Calculated properties

Task: estimate the PBEsol ΔSCF on r2SCAN geometries result for S_{O}–W_{Hf} in monoclinic HfO2 in P21/c, No. 14 (charge +2, on the O site with 3 Hf at 2.04 to 2.14 Å, atom: W with 6 O at 1.87 to 2.17 Å and 1 S at 2.28 Å, part of the defect) (remark: such values missed their lab check, which had only other elements).
Answer: ΔEB(W 4f) relative to W_Hf (q = +2) -0.53 eV

Q: What does HISS give for S_{O} in beta-Ga2O3 (3-fold Ga-coordinated O site, mean distance 1.91 Å, total magnetic moment 1 μB for q = +1 and 0 μB for q = 0) (remark: one charge is never the lowest (negative U); the host also self-traps holes; such values missed their lab check)?
A: The vertical optical emission energy, defect to valence band, charge 0 before capture is 0.56 eV and the vertical photoionization energy for hole emission from charge state +1 is 2.76 eV.

Task: estimate the HSE06-D3(BJ)//r2SCAN+rVV10 result for the reaction OH* + H2S → SH* + H2O (surface group's replacement) on hydroxylated wurtzite ZnO(0001), with 5.6 bridging OH per nm² (1.08 nm² cell) (remark: not checked against measurements; a barrierless path may exist; a higher saddle may lie on the way; the polar slab has an unscreened field; the product isn't quite the equation's; the saddle covers only a later part of the step; the saddle covers only part of the step).
Answer: reverse activation energy from the adsorbed products 0.44 eV

Q: What does rev-vdW-DF2 give for Ir(100) with adsorbed cyclo-C(CH3)CH2CH2CH2CH (remark: this method missed its lab check on binding energies)?
A: The Gibbs free energy change on adsorption (harmonic) at 200 °C and 10 Pa is -0.46 eV, the Gibbs free energy change on adsorption (harmonic) at 300 °C and 10 Pa is -0.17 eV and the Gibbs free energy change on adsorption (harmonic) at 400 °C and 10 Pa is 0.12 eV.

Q: What does HSE06 ΔSCF on r2SCAN+rVV10 geometries give for an O atom (bonded to C and Hf, and to Zr of the surface; one of 2 alike) of intact adsorbed Hf(OMe)4 on hydroxylated monoclinic ZrO2(-111) surface (4.5 bridging OH/nm²) (surface coverage 0.75 nm⁻²) (remark: not checked against measurements; a bond of the surface opens)?
A: The EB(O 1s) − EB(O 1s of O bonded to C and Hf in Hf(OMe)4 gas) is -0.66 eV.

Q: What does HSE06 on r2SCAN geometries give for an H atom (neighbours Zn at 1.67 Å (which has 3 O), In at 1.90 Å (3 O); nearest O at 2.52 and 2.60 Å) at an O vacancy with one H 2.4 Å away (charge -1; as H on metal; the missing O was bonded to 2 In, 1 Ga and 1 Zn; the metals nearest to the vacant site are In at 1.7 Å, Ga at 1.9 Å, Zn at 2.3 Å, In at 2.6 Å and Zn at 3.4 Å) in a-InGaZnO (In:Ga:Zn = 1:3:6) (remark: such values missed their lab check, which had only other elements; a learned potential made the glass; it may ionize in a larger cell; metals trap two of the electrons, and in HSE06 such forms are almost never as stable as charge +1)?
A: The ²H quadrupole coupling C_Q (eQV_zz/h) is 0.071 MHz and the asymmetry parameter η of the electric field gradient tensor is 0.19.

Task: estimate the LC-ωPBE-D3(BJ)/SMD//B3LYP-D4 result for aqueous In-O scission with Cl⁻ as the etching species (In(OH)2(H2O)-OIn(OH)2(H2O) cluster for In2O3) (pathway with the entering group first bound to the metal, at 1 M etchant with 3 more explicit waters) (remark: this method missed its lab check; the change with temperature is unreliable; the metal has fewer neighbors than in many solids, so may react far more easily than its film; the metal may hold too few waters; ωB97M-V's barriers on metals are below measured ones; forms with a further bridge, which can be much lower, were left out).
Answer: log₁₀(k_TST/s⁻¹) per bond (80 °C, [etchant] = 1 M) 6.5

Task: estimate the optB86b-vdW on r2SCAN geometries result for Be diffusion via vacancies in IrO2 in P42/mnm, No. 136 (occupying the Ir lattice site, associated with a missing Ir atom) (remark: not checked against measurements; a structure wasn't relaxed in its final electronic state).
Answer: vacancy–solute binding energy, positive for attraction -0.01 eV

Q: What does TASK on r2SCAN geometries give for Se-doped 4H-SiC (P6₃mc, 1.3×10²¹ cm⁻³, 2.78% of Si sites substituted) (neutral dopant in a periodic supercell, quasi-cubic site with 4 C neighbors, undoped r2SCAN lattice parameters, 3m site symmetry, without SOC) (remark: not checked against measurements; another form is close in energy, and other methods may prefer it)?
A: The mean Se-p state energy in the conduction band, E − E_VBM is 3.53 eV, the bottom of the Se p level in the conduction band (above the valence band edge) is 3.10 eV, the top of the Se p-like level in the CB relative to the VBM is 3.95 eV, the occupation of the Se p level in the conduction band is 0.0 % and the share on Se of the Se p level in the conduction band is 29 %.

Q: What does r2SCAN on HSE06 geometries give for Ag_{Ga} in hexagonal GaN (charge 0, spin 1, about Cs symmetry, nucleus: Ga with 4 N at 1.92 to 1.95 Å, 3.85 Å from the atom with the most spin, mean of 2 alike)?
A: The ⁶⁹Ga nuclear quadrupole coupling eQV_zz/h is -8.02 MHz and the site spin magnetisation (Voronoi-cell integration) is 0.004 electrons.

Q: What does r2SCAN+rVV10 give for the tetragonal polymorph of HfO2 (P42/nmc) with 3.12% of its cation sites taken by Sr and 6.25% by Ta (0 GPa, Hf29Ta2SrO64 quasirandom supercell, single configuration) (remark: this method missed its lab check; the tetragonal cell is distorted, and is tetragonal only on average)?
A: The ΔE relative to the polar Pca2_1 phase is 48.2 meV per formula unit.

Task: estimate the r2SCAN molecular dynamics result for the recoil ejection of Si from the surface of Si(111), with one F on each top Si atom (kick along the outward normal to the Si atom, which has 4 Si-Si bonds to the surface and lies 2.36 Å below the highest atom, 1.15 nm² cell at 0 K) (remark: this method missed its lab check on differences between elements' cohesive energies).
Answer: threshold energy for recoil ejection 12.7 eV and recoil threshold in units of the frozen-atom removal energy 1.40

Task: estimate the HSE result for Sr on Hf's site next to a vacancy of O in HfZrO4 in Pc (polar orthorhombic phase, Hf and Zr in alternate (001) planes, charge -1, spin 1/2, on the O site with 2 Hf and 1 Zr at a mean 2.11 Å, about C1 symmetry, nucleus: O with 2 Hf at 2.12 to 2.24 Å and 2 Zr at 2.15 to 2.21 Å, 2.21 Å from the atom with the most spin).
Answer: net p-electron spin within the atom's projector augmented-wave sphere 0.006 electrons

Q: What does optB88-vdW//rev-vdW-DF2 give for the reaction AlH(CH3)2* → Al(CH3)2* + H* on Al/Ru-terminated RuAl(110) (remark: the same calculation in rev-vdW-DF2 missed its lab check; it probably has a faster way to split)?
A: The reaction barrier measured from the adsorbed reactant is 0.24 eV and the transition-state energy relative to the gas-phase reactant is -2.44 eV.

Q: What does PW6B95-D3(BJ)//ωB97X-D3(BJ) give for the reactant complex of the gas-phase abstraction Ir(Me-amd)(CO)2 + Cl → Ir(CH3NC(CH3)NCH2)(CO)2 + HCl (doublet; Me-amd: N,N'-dimethylacetamidinate) (remark: not checked against measurements)?
A: The enthalpy relative to the separated reactants at 298 K is -177.1 kJ/mol.

Q: What does HSE06 on r2SCAN geometries give for a hydroxyl's O at interstitial H (charge +1) in InGaZnO4 in the amorphous phase (remark: such values missed their lab check; a learned potential made the glass; some sites aren't minima in HSE06; some sites include a lasting rearrangement of the glass)?
A: The mean magnitude of the ¹⁷O quadrupolar coupling constant C_Q over 66 sites is 5.66 MHz, the 66-site minimum of the magnitude of C_Q = eQV_zz/h for O-17 is 3.76 MHz, the highest absolute value of C_Q(¹⁷O) across 66 sites is 8.00 MHz and the 1σ variation over 66 sites in the unsigned ¹⁷O NMR quadrupolar coupling C_Q is 0.96 MHz.

Task: estimate the r2SCAN+rVV10 result for aluminum-doped Hf0.75Zr0.25O2 in the polar Pca2_1 phase, Al on 6.25% of cation sites with compensating V_O on 1.56% of O sites (0 GPa, Hf23Zr7Al2O63 quasirandom supercell, single configuration) (remark: not checked against measurements).
Answer: lattice parameter a 5.233 Å, unit-cell dimension along the b axis 5.007 Å and cell length c 5.041 Å

Q: What does r²SCAN give for CuBe in Pm-3m, No. 221 (sheared along [001] on (110), cell otherwise free to relax)?
A: The initial shear modulus is 140 GPa.

Task: estimate the HSE result for Si_{C}–Ti_{Si} in 4H-SiC (4H polytype, charge -1, spin 1/2, on the quasi-cubic site of C and the quasi-cubic site of Si, about Cs symmetry, nucleus: Si with 3 Si at 2.17 Å and 1 Ti at 2.35 Å, part of the defect, 2.35 Å from the atom with the most spin).
Answer: site spin magnetisation (Voronoi-cell integration) 0.011 electrons, s-orbital spin population in the atom's PAW sphere -0.003 electrons, net p-electron spin within the atom's projector augmented-wave sphere -0.005 electrons and atomic d spin population ρd (PAW sphere) 0.006 electrons

Q: What does r²SCAN give for an In atom (with a share of the trapped electrons; neighbours O at 2.12, 2.32, 2.41, 2.41, 2.53 and 2.64 Å; nearest metal In at 2.87 Å; 2.83 Å from the defect) at interstitial H (charge -1; as a hydroxyl; nearest metals In at 2.5 Å, In at 2.5 Å, Zn at 2.5 Å, In at 2.8 Å and In at 3.0 Å) in a-InGaZnO (In:Ga:Zn = 4:1:1) (remark: not checked against measurements; a learned potential made the glass; metals trap two of the electrons, and in HSE06 such forms are almost never as stable as charge +1; includes a lasting rearrangement of the glass; without the cell's charged background, about 0.2 eV higher per unit of positive charge; with the core hole its sign may differ)?
A: The initial-state contribution to the In 1s binding energy shift from the average over In atoms in the defect-free film is 0.71 eV and the initial-state chemical shift of the In 1s XPS binding energy from the same atom's defect-free value is 0.69 eV.

Q: What does r2SCAN+rVV10//rev-vdW-DF2 give for the elementary step CoCl2* → CoCl* + Cl* on CoAl(110) (Al/Co termination, CH3CH(CH2)CH3 precoverage 3.3 nm⁻²) (surface cell area 0.91 nm²) (remark: the same calculation in rev-vdW-DF2 missed its lab check on clean surfaces' barriers; the energy of spin polarization is rev-vdW-DF2's; the saddle has no imaginary mode on a rigid slab; the barrier may be too low, as DFT didn't follow the whole path; the slab's lower magnetic state isn't used; may be off by tenths of an eV, from the treatment of spin)?
A: The reaction barrier measured from the adsorbed reactant is 0.42 eV and the reverse activation barrier from the separately adsorbed products is 1.46 eV.

Q: What does HSE give for interstitial H near the interface of Al2O3 on cation-terminated In0.5Ga0.5As(001) (0.1 Å into the amorphous Al2O3 from interface 1, the upper cation-terminated (001) face of In0.5Ga0.5As against Al2O3, bonded to 1 O at charge +1, bonded to 1 O at charge -1) (remark: one site in one model; the H stays a proton, with its electrons on the stack's own atoms; this method missed its lab check)?
A: The one third of the trace of the 115In hyperfine tensor A, atom with the most spin, charge state 0 is 6141.7 MHz.

Task: estimate the PBE0-D3(BJ) on a saddle from the learned potential OrbMol-v2 result for the gas-phase ligand-exchange reaction ReF6 + SiH3N(CH3)2 → Re(N(CH3)2)F5 + SiH3F (remark: not checked against measurements; DFT didn't confirm this saddle; strong spin-orbit coupling is left out).
Answer: E_elec(TS) − E_elec(separated reactants) on the doublet surface -11.5 kJ/mol

Task: estimate the r²SCAN result for B on Ge's site next to Sb on Ge's site in diamond-cubic Ge in Fd-3m (at the measured lattice, charge 0, atom: B with 3 Ge at 2.14 Å and 1 Sb at 2.33 Å, part of the defect).
Answer: QTAIM atomic charge of B in the ground state -0.31 e

Task: estimate the r²SCAN result for an O atom (bonded to 3 In; 3.05 Å from the defect) at an O vacancy (charge +2; the missing O was bonded to 2 In and 2 Ga; nearest metals Ga at 2.0 Å, Ga at 2.1 Å, In at 2.6 Å, In at 2.7 Å and In at 3.6 Å) in amorphous In-Ga oxide (In:Ga = 3:1) (remark: not checked against measurements; a learned potential made the glass; without the cell's charged background, about 0.2 eV higher per unit of positive charge; with the core hole its sign may differ).
Answer: initial-state contribution to the O 1s binding energy shift from the average over O atoms in the defect-free film -0.79 eV and initial-state chemical shift of the O 1s XPS binding energy from the same atom's defect-free value 0.17 eV

Q: What does HSE give for Mn_{Si} in zinc blende Si0.5Ge0.5 in F-43m, No. 216 (an ordered alloy, charge 0, spin 3/2, about C3v symmetry, nucleus: Mn with 4 Ge at 2.45 to 2.51 Å, part of the defect and with the most spin) (remark: may be spin-contaminated; sensitive to the k-mesh)?
A: The site spin magnetisation (Voronoi-cell integration) is 4.318 electrons, the s-orbital spin population in the atom's PAW sphere is 0.043 electrons, the net p-electron spin within the atom's projector augmented-wave sphere is 0.011 electrons and the atomic d spin population ρd (PAW sphere) is 4.026 electrons.

Q: What does r2SCAN+rVV10 give for the etch step *In + *AsH2 + HF(g) → *In-F + AsH3(g) (HF turning AsH2 into AsH3; once the site has reacted with 2 HF) on bare InAs(110) (1.57 nm² cell)?
A: The r(In–F) (newly formed bond, product) is 1.98 Å.

Q: What does r2SCAN+rVV10 give for H at the coincidence interface of Cu(111) with two sheets of 2H-MoS2 (1 solute per 1.04 nm², 19:12 surface unit cell match, twist angle 6.6°, MoS2 strain -0.2% and -0.2%) (remark: the same calculation in r2SCAN missed its lab check; an idealized interface, with no sites tried inside the MoS2)?
A: The Δ(2γ_int) per solute atom in the Rice-Wang model, solute on the Cu fracture surface (negative = embrittling) is -0.71 eV and the ΔW_sep (solute on the Cu fracture surface) is -0.11 J/m2.

Task: estimate the r2SCAN+rVV10 result for the ligand transfer O* + CH3COCl → O-CO(CH3)* + Cl*, which hands Cl to a top Si atom (originally bonded to 4 O) on amorphous SiO2 with 1.4 free OH per nm² (1.45 nm² cell) (remark: one patch of a glass that a learned potential made; the site is in a strained three-membered ring; the surface is metastable, as it has a lower form).
Answer: Bader charge of the reacting Si atom at the transition state 3.28 e, Bader charge of the reacting O atom at the transition state -1.54 e, Bader charge of the reacting C atom at the transition state 1.29 e and Bader charge of the reacting Cl atom at the transition state -0.53 e

Q: What does HSE06 on r2SCAN geometries give for an H atom (of a hydroxyl; nearest O at 0.978 and 1.82 Å; its O has In at 2.12 Å (which has 6 O), In at 2.14 Å (6 O)) at interstitial H (charge +1; as a hydroxyl; nearest metals Zn at 2.3 Å, In at 2.5 Å, In at 2.6 Å, In at 2.8 Å and In at 2.9 Å) in a-In-Zn-O (cation ratio In:Zn = 1:2) (remark: such values missed their lab check, which had only other elements; a learned potential made the glass)?
A: The ²H quadrupole coupling C_Q (eQV_zz/h) is 0.251 MHz and the asymmetry parameter η of the electric field gradient tensor is 0.07.

Q: What does r²SCAN give for an O atom (bonded to 1 In and 3 Zn; 3.15 Å from the defect) at an O vacancy holding one H (charge +1; as H on metal; the missing O was bonded to 4 Zn; nearest metals Zn at 1.9 Å, Zn at 2.0 Å, Zn at 2.0 Å, Zn at 2.6 Å and In at 3.0 Å) in a-In-Zn-O (cation ratio In:Zn = 1:5) (remark: such values missed their lab check; a learned potential made the glass)?
A: The nuclear quadrupole coupling constant C_Q of ¹⁷O is 2.35 MHz and the asymmetry parameter η of the electric field gradient tensor is 0.55.

Q: What does HSE give for nitrogen substituting for oxygen near the interface of amorphous HfO2 on amorphous In3GaZn2O8 (z = 2.6 Å into a-In3GaZn2O8 (z = 0 at interface 1), bonding neighbors: 3 In, 1 Zn) (remark: one site in one model; this method missed its lab check)?
A: The one third of the trace of the 14N hyperfine tensor A, atom with the most spin, charge state 0 is 21.3 MHz.